Calculated properties

CoAgAl<sub>6</sub> [No. 187] by DFT-PBEsol => V/N 16 Å3/atom
AgInOS [No. 14] by DFT (r2SCAN) (remark: doubtful) => harmonic mean of the directional hole effective masses 1.421 mₑ, median energy of optical transitions 5.422 eV
Fe<sub>6</sub>GaGe [No. 123], +1.5% (001) biaxial strain by DFT-PBEsol => near-Fermi-level density of states (DOS, window half-width ≈ 0.2 eV) 0.526 states/eV per atom, spin polarisation of the electronic states near the Fermi level -62.15 %, maximum spin magnetic moment on a single atom 2.342 μ_B, magnetocrystalline anisotropy K per atom (K > 0 for an easy axis) -0.007 meV atom⁻¹, K<sub>MCA</sub> (> 0 for an easy axis) -0.095 MJ/m³, orbital magnetic moment of the most magnetic element 0.057 μ_B
Cs<sub>2</sub>CaZn<sub>2</sub>Te<sub>4</sub> [No. 12] by PET-OMat-S (machine-learned potential) => VRH shear modulus G 10.27 GPa, E<sub>VRH</sub> 25.88 GPa, Poisson's ratio (Voigt–Reuss–Hill average) 0.260, polycrystalline longitudinal sound velocity 2.599 km/s, transverse acoustic velocity v<sub>T</sub> in polycrystalline form 1.480 km/s, elastic Debye temperature θ<sub>D</sub> 146.6 K
FeCoPtNi5 [Pmm2] by EAM (force field) => V/N 11 Å3/atom
Bi<sub>3</sub>InS<sub>6</sub> [No. 160], 1 GPa by r2SCAN+D3(BJ) => V/N 24 Å3/atom
monoclinic benzene (C<sub>6</sub>H<sub>6</sub>) [No. 14], +1.5% (001) biaxial strain by PBEsol+D3(BJ) (remark: doubtful) => harmonic mean of the directional hole effective masses 2.817 mₑ
PtPdZnGa [No. 99], with the lattice vectors of PtPdAgGa by DFT-PBEsol => near-Fermi-level density of states (DOS, window half-width ≈ 0.2 eV) 0.314 states/eV per atom, average electron speed at the Fermi level 7.559 10⁵ m/s, VRH shear modulus G 38.29 GPa, E<sub>VRH</sub> 104.8 GPa, C<sub>11</sub> 198.6 GPa, C<sub>12</sub> 84.99 GPa